Within r2SCAN+rVV10, Sn3As2Te2S4 [R-3m] is found to have a me* (DOS) of 0.18 m_0, a conduction band effective density of states Nc at 300 K of 1.9e+18 per cm³, an energy offset of the second conduction band from the first of 0.40 eV, a hole eff. mass of 0.20 m_0, a DOS effective mass m*_DOS (holes) of 0.96 m_0 and an effective density of states for holes at T = 300 K of 2.4e+19 per cm³.

Within r2SCAN meta-GGA, CaPtH₆ [R-3m] is found to have a number of 5d electrons per platinum atom in filled states of 8.8, a barycentre of the filled part of the Pt 5d band referenced to the valence band edge Ev of -3.51 eV, a number of 1s electrons per hydrogen atom in filled states of 1.3 and a barycentre of the filled part of the H 1s band referenced to the valence band edge Ev of -3.29 eV.

Within r2SCAN meta-GGA, Hf₅Al₃N [P6₃/mcm] is found to have a real part of the relative permittivity at 633 nm of -0.42 and an ε2 at 633 nm of 24.

Within r2SCAN+rVV10 shifted to the HSE06 gap, FrLi₂P [Pmmn] is found to have a computed offset of the absorption onset above the band gap of 0.53 eV, a direct absorption onset at α = 10 μm⁻¹ of 2.35 eV, a 589 nm absorption coefficient due to k-conserving transitions of 8.1 per μm and a theoretical maximum power conversion efficiency of a 0.5 μm thick solar cell from direct absorption of 20.1 %.

Ta₂NbAl₂ [P4/mbm] was studied in r2SCAN meta-GGA, where its unscreened plasma energy of the conduction electrons equals 3.69 eV, its lowest of the three principal unscreened plasma energies equals 2.94 eV, its lowest bulk plasmon energy equals 19.33 eV, its solar absorptance of an opaque sample equals 46 %, its T_vis of a 10 nm film equals 23 % and its hyperbolic bandwidth equals 0.00 eV.

La₂Ni₃IrAs₄ [P-4m2] was studied in r2SCAN meta-GGA, where its density of states at the Fermi level equals 0.35 per eV per atom.

Within r2SCAN meta-GGA, MgZrCu [I4mm] (remark: metallic, and in good metals electrons carry most of the heat) is found to have a K/μ of 1.93, a longitudinal wave speed cL of 4.90 km s⁻¹, a shear sound velocity of 2.71 km s⁻¹, a mean acoustic wave velocity of 3.02 km s⁻¹, a Debye temperature θD of 340 K and a glass limit of κ_lat of 0.82 W m-1 K-1.

Within r2SCAN+rVV10, HgCd₄Se₅ [P3m1] is found to have a ∂Eg/∂p of 32.5 meV/GPa, a computed hydrostatic deformation potential of the gap (dE_g/dlnV) of -1.75 eV, a computed derivative of the smallest direct gap with respect to ln V of -1.75 eV and a hydrostatic bulk modulus of 53.8 GPa.

Within r2SCAN meta-GGA, Ba₅Ag₄In [P4/mmm] is found to have a R at λ = 450 nm of 55 %, a R at λ = 550 nm of 37 %, a R at λ = 633 nm of 31 % and a R at λ = 650 nm of 34 %.

Within r2SCAN meta-GGA, Y₅Pd₄Ge₆ [Immm] is found to have an average Bader volume of Y of 15.7 Å3, an average Bader volume of Pd of 21.7 Å3 and an average Bader volume of Ge of 21.7 Å3.

Within r2SCAN meta-GGA, Tm2OsB6 [Pbam] is found to have a volume per atom of 10.3 Å³ per atom.

Within r2SCAN+U+rVV10, SrMnCl₆ [C2/c] is found to have an abs(CQ) for Mn of 14.3 MHz and a highest Mn NQR frequency of 4.28 MHz.